Computed values

formula, space group, theory, result
CsBaBi, P63/mmc, r2SCAN+rVV10, shear elastic modulus 16 GPa; E 38 GPa
V2OI2, I4/mmm, r2SCAN+rVV10, net spin moment 0.00 μB per atom